AgBSe₂ (P1̄), (011̄) facet, outermost layer Se, subsurface Ag, from the bulk band edges; HSE06; E_vac − E_CBM: 3.74 eV